Computed values

## diamond (C), doped with 10^19.3 cm⁻³ B, grown at 1700 °C
r2SCAN results
remark: in holes, at the solubility limit
log₁₀(doping limit/cm⁻³): 20.28

## SiC: 4H-SiC with 2 Al and 1 C added, and 3 Si removed, in charge state −2, structure 86b194
PBEsol results
E − E_start: -0.37 eV